Sc4MgRh2Ga (R-3m); r²SCAN; interband ε2 (0.5 eV): 74; interband ε2 (0.75 eV): 51; interband ε2 (1 eV): 33; interband ε2 (1.25 eV): 21; interband ε2 (1.5 eV): 12; interband ε2 (2 eV): 8.4
Y4SiSeS2 (P2/m, no. 10); r²SCAN; interband ε2 (0.5 eV): 14; interband ε2 (0.75 eV): 9.9; interband ε2 (1 eV): 5.4; interband ε2 (1.25 eV): 4.1; interband ε2 (1.5 eV): 3.9; interband ε2 (2 eV): 6.1
BaAgGa11 (C2/m); r²SCAN; interband ε2 (0.5 eV): 152; interband ε2 (0.75 eV): 111; interband ε2 (1 eV): 85; interband ε2 (1.25 eV): 70; interband ε2 (1.5 eV): 56; interband ε2 (2 eV): 32
V5Si3B (P6_3/mcm, no. 193); r²SCAN; interband ε2 (3 eV): 13; interband ε2 (5 eV): 9.8
Ti4NiZn (P4/mmm, no. 123); r²SCAN; interband ε2 (0.5 eV): 53; interband ε2 (0.75 eV): 42; interband ε2 (1 eV): 39; interband ε2 (1.25 eV): 37; interband ε2 (1.5 eV): 31; interband ε2 (2 eV): 27
HoPdAs (Pnma, no. 62); r²SCAN; interband ε2 (0.5 eV): 7.5; interband ε2 (0.75 eV): 6.1; interband ε2 (1 eV): 13; interband ε2 (1.25 eV): 12; interband ε2 (1.5 eV): 13; interband ε2 (2 eV): 18
Ca2MgIn (Cmcm, no. 63); r²SCAN; interband ε2 (3 eV): 4.7; interband ε2 (5 eV): 4.5
La5NiAg4 (P4/mmm); r²SCAN; interband ε2 (3 eV): 9.5; interband ε2 (5 eV): 5.7
HoAu2Si2 (I4/mmm, no. 139); r²SCAN; interband ε2 (3 eV): 18; interband ε2 (5 eV): 7.2
Au3GeBi2 (Imm2, no. 44); r²SCAN; interband ε2 (0.5 eV): 97; interband ε2 (0.75 eV): 79; interband ε2 (1 eV): 55; interband ε2 (1.25 eV): 57; interband ε2 (1.5 eV): 42; interband ε2 (2 eV): 26
LaMg4Ni (Pmma, no. 51); r²SCAN; interband ε2 (3 eV): 9.0; interband ε2 (5 eV): 3.7
Zr2TaRu3 (Cmmm, no. 65); r²SCAN; interband ε2 (0.5 eV): 64; interband ε2 (0.75 eV): 37; interband ε2 (1 eV): 26; interband ε2 (1.25 eV): 23; interband ε2 (1.5 eV): 20; interband ε2 (2 eV): 22
MgRhZn2 (I4/mmm); r²SCAN; interband ε2 (0.5 eV): 20; interband ε2 (0.75 eV): 23; interband ε2 (1 eV): 22; interband ε2 (1.25 eV): 15; interband ε2 (1.5 eV): 15; interband ε2 (2 eV): 11
La3Ir4Si4 (Immm, no. 71); r²SCAN; interband ε2 (3 eV): 15; interband ε2 (5 eV): 8.7
YPdPt4 (P-6m2, no. 187); r²SCAN; interband ε2 (0.5 eV): 81; interband ε2 (0.75 eV): 43; interband ε2 (1 eV): 48; interband ε2 (1.25 eV): 39; interband ε2 (1.5 eV): 31; interband ε2 (2 eV): 21
V4Mo3Cr2 (C2/m, no. 12); r²SCAN; interband ε2 (3 eV): 24; interband ε2 (5 eV): 14